{"compound": "Mg₂SnF₆", "space_group": "P3̄1m, no. 162", "method": "DFT (r2SCAN)", "average on-site IFC (Mg) [N/m]": 202, "average on-site IFC (Sn) [N/m]": 88, "average on-site IFC (F) [N/m]": 95}
{"compound": "Mg2CoCr3S8", "space_group": "R-3m", "method": "DFT (r2SCAN)", "average on-site IFC (Mg) [N/m]": 116, "average on-site IFC (Co) [N/m]": 210, "average on-site IFC (Cr) [N/m]": 199, "average on-site IFC (S) [N/m]": 153}
{"compound": "KMgIrCl₆", "space_group": "P3̄1c, no. 163", "method": "r2SCAN+rVV10", "average on-site IFC (K) [N/m]": 34, "average on-site IFC (Mg) [N/m]": 97, "average on-site IFC (Ir) [N/m]": 373, "average on-site IFC (Cl) [N/m]": 101}
{"compound": "AgAsSeO₆", "space_group": "P312, no. 149", "method": "DFT (r2SCAN)", "average on-site IFC (Ag) [N/m]": 47, "average on-site IFC (As) [N/m]": 563, "average on-site IFC (Se) [N/m]": 656, "average on-site IFC (O) [N/m]": 261}
{"compound": "CaMoN₃", "space_group": "C2/m, no. 12", "method": "DFT (r2SCAN)", "average on-site IFC (Ca) [N/m]": 105, "average on-site IFC (Mo) [N/m]": 561, "average on-site IFC (N) [N/m]": 264}
{"compound": "GdCuO3", "space_group": "Pnma", "method": "DFT (r2SCAN)", "average on-site IFC (Gd) [N/m]": 197, "average on-site IFC (Cu) [N/m]": 370, "average on-site IFC (O) [N/m]": 183}
{"compound": "Al2TeS2", "space_group": "I41md", "method": "r2SCAN+rVV10", "average on-site IFC (Al) [N/m]": 183, "average on-site IFC (Te) [N/m]": 105, "average on-site IFC (S) [N/m]": 168}
{"compound": "SrMnOSe", "space_group": "P2₁/m, no. 11", "method": "DFT (r2SCAN)", "average on-site IFC (Sr) [N/m]": 107, "average on-site IFC (Mn) [N/m]": 147, "average on-site IFC (O) [N/m]": 159, "average on-site IFC (Se) [N/m]": 89}
{"compound": "CaFeTeO₆", "space_group": "P312, no. 149", "method": "r2SCAN+U", "remark": "Force constants that were fitted to randomly displaced supercells do give a clearly imaginary mode, which these waves may have missed", "average on-site IFC (Ca) [N/m]": 99, "average on-site IFC (Fe) [N/m]": 384, "average on-site IFC (Te) [N/m]": 695, "average on-site IFC (O) [N/m]": 221}
{"compound": "K₂Na(NH₂)₃", "space_group": "P4₂/m, no. 84", "method": "DFT (r2SCAN)", "average on-site IFC (K) [N/m]": 36, "average on-site IFC (Na) [N/m]": 66, "average on-site IFC (N) [N/m]": 484, "average on-site IFC (H) [N/m]": 243}
{"compound": "MAX-phase V₂GaC", "method": "DFT (r2SCAN)", "average on-site IFC (V) [N/m]": 276, "average on-site IFC (Ga) [N/m]": 112, "average on-site IFC (C) [N/m]": 306}
{"compound": "Pr₂MgNi₂", "space_group": "P4/mbm, no. 127", "method": "DFT (r2SCAN)", "average on-site IFC (Pr) [N/m]": 79, "average on-site IFC (Mg) [N/m]": 54, "average on-site IFC (Ni) [N/m]": 43}
{"compound": "Rb₂AgNbSe₄", "space_group": "Fddd, no. 70", "method": "r2SCAN+rVV10", "average on-site IFC (Rb) [N/m]": 24, "average on-site IFC (Ag) [N/m]": 66, "average on-site IFC (Nb) [N/m]": 351, "average on-site IFC (Se) [N/m]": 114}
{"compound": "Ca2TiNbO6", "space_group": "P21/m", "method": "r2SCAN+U", "average on-site IFC (Ca) [N/m]": 116, "average on-site IFC (Ti) [N/m]": 267, "average on-site IFC (Nb) [N/m]": 466, "average on-site IFC (O) [N/m]": 181}
{"compound": "cadmium metagermanate ilmenite", "method": "DFT (r2SCAN)", "average on-site IFC (Cd) [N/m]": 151, "average on-site IFC (Ge) [N/m]": 403, "average on-site IFC (O) [N/m]": 235}
{"compound": "monoclinic double perovskite Sr₂CaMoO₆", "method": "DFT (r2SCAN)", "average on-site IFC (Sr) [N/m]": 105, "average on-site IFC (Ca) [N/m]": 174, "average on-site IFC (Mo) [N/m]": 528, "average on-site IFC (O) [N/m]": 179}
{"compound": "MgGe₂O₅", "space_group": "P1̄, no. 2", "method": "DFT (r2SCAN)", "average on-site IFC (Mg) [N/m]": 156, "average on-site IFC (Ge) [N/m]": 495, "average on-site IFC (O) [N/m]": 280}
{"compound": "SnSiO₃", "space_group": "P2/c, no. 13", "method": "DFT (r2SCAN)", "average on-site IFC (Sn) [N/m]": 155, "average on-site IFC (Si) [N/m]": 721, "average on-site IFC (O) [N/m]": 306}
{"compound": "CrRhBr6", "space_group": "C2", "method": "r2SCAN+U+rVV10", "average on-site IFC (Cr) [N/m]": 187, "average on-site IFC (Rh) [N/m]": 272, "average on-site IFC (Br) [N/m]": 99}
{"compound": "BaAu₂GeSe₃S", "space_group": "P1, no. 1", "method": "r2SCAN+rVV10", "average on-site IFC (Ba) [N/m]": 45, "average on-site IFC (Au) [N/m]": 108, "average on-site IFC (Ge) [N/m]": 217, "average on-site IFC (Se) [N/m]": 127, "average on-site IFC (S) [N/m]": 132}
{"compound": "Cu₃InO₆", "space_group": "Cmmm, no. 65", "method": "DFT (r2SCAN)", "average on-site IFC (Cu) [N/m]": 319, "average on-site IFC (In) [N/m]": 227, "average on-site IFC (O) [N/m]": 213}
{"compound": "hexagonal tungsten silicide", "space_group": "P6₂22, no. 180", "method": "DFT (r2SCAN)", "average on-site IFC (W) [N/m]": 332, "average on-site IFC (Si) [N/m]": 193}
{"compound": "Ni₂Mn₃O₈", "space_group": "C2/m, no. 12", "method": "r2SCAN+U", "average on-site IFC (Ni) [N/m]": 197, "average on-site IFC (Mn) [N/m]": 476, "average on-site IFC (O) [N/m]": 250}
{"compound": "NaCaAsO₄", "space_group": "Pnma, no. 62", "method": "DFT (r2SCAN)", "average on-site IFC (Na) [N/m]": 58, "average on-site IFC (Ca) [N/m]": 139, "average on-site IFC (As) [N/m]": 806, "average on-site IFC (O) [N/m]": 248}